- PbCs2Cl4 [I4/mmm, #139]: r2SCAN+rVV10 distance to the next valence band 1.63 eV
- Bi2MgCa [P4/nmm, #129]: r2SCAN+rVV10 resistivity times mean free path along worst axis 314 ×10⁻¹⁶ Ω m²
- IrNi5Co6 [Cmmm, #65]: r2SCAN states at the Fermi level 0.78 per eV per atom
- AlGa5Mg [P4/mmm, #123]: r2SCAN interband ε2 (0.5 eV) 128, interband ε2 (0.75 eV) 96, interband ε2 (1 eV) 55, interband ε2 (1.25 eV) 38, interband ε2 (1.5 eV) 48, interband ε2 (2 eV) 34
- AlRb2BS4 [Fddd, #70]: r2SCAN+rVV10 quadrupole coupling size (Al) 2.99 MHz, highest NQR line (Al) 0.885 MHz, field gradient Vzz (B) 0.127 ×10²¹ V/m², field gradient's asymmetry (B) 0.29, quadrupole coupling size (B) 0.124 MHz, highest NQR line (B) 0.063 MHz
- C7H6Br2N4Zn [P21/c]: r2SCAN+rVV10 volume 12.6 Å³/atom
- ZrW2 [Fd-3m]: r2SCAN field gradient Vzz (Zr) 0.00 ×10²¹ V/m², field gradient Vzz (W) -12.0 ×10²¹ V/m², field gradient's asymmetry (W) 0.00
- Ru3V2As2 [R3m, #160]: r2SCAN bulk modulus 206 GPa